First-principles data

* trigonal diniobium carbide (Nb2C) (space group P-3m1, #164), (11-20) surface plane, 12.5 Å film: LDA (remark: doubtful: it includes the strain energy of another functional's geometry) E_surf 3.37 J m-2